Simulation summary

[ωB97M-V//ωB97X-D3(BJ)] Cl⁻ + SnHCl2 dissociation channel of isolated SnHCl3⁻ (remark: not checked against measurements): dissociation energy (T = 0 K) = 2.00 eV
[ωB97M-V//ωB97X-D3(BJ)] gas-phase dissociative electron attachment e⁻ + Ta(OMe) → Ta + OCH3⁻ (remark: not checked against measurements; includes a large, rough spin-orbit shift; an atom's spin-orbit lowering may be too small): thermodynamic threshold energy at 0 K = 2.76 eV